We ran HSE06 hybrid DFT on the (11-20) ScInO3 surface (No. 161) (film 8.2 angstroms in thickness) and found that its ionization potential is 7.5 eV.
When the (010) GaAlIn4As6 surface (No. 8) (film 12.6 angstroms in thickness) is calculated with DFT (PBE), the ionization potential is 4.8 eV.
We ran DFT-LDA on TiZrGe2Si2 (No. 5) and found that its density of states within about 0.2 eV of the Fermi level is 0.355 states/eV per atom.
When CaCu2O3 (Pmmn) is calculated with DFT (PBE), the density of states within about 0.4 eV of the Fermi level is 0.299 states/eV per atom.
When ferroelectric LiTaO3 (R3c) is calculated with r2SCAN meta-GGA, the density is 7.439 g/cm³, the mean distance to the nearest neighbour is 1.940 Å, the lattice constant a is 5.139 Å and the mean distance from Ta to its 6 nearest neighbours is 1.994 Å. In experiments on it, the density is 7.45 g/cm³ (3m, single crystal) and a = 5.155, c = 13.784 Å (undoped, melt Li/Ta 0.951, powder X-ray diffraction).
When PbSiGe2 (No. 160) is calculated with DFT (PBE), the calculated band gap is 0.0 eV.
When GaIn5P2As4 (No. 6) is calculated with DFT (PBE), the calculated gap between filled and empty levels is 0.000 eV.
When a neutral H interstitial in TiSi5C6 (P3m1) (48-atom cell, from the pure elements) is calculated with DFT (PBE) (remark: doubtful: it includes the strain energy of another functional's geometry), the formation energy is 0.8 eV.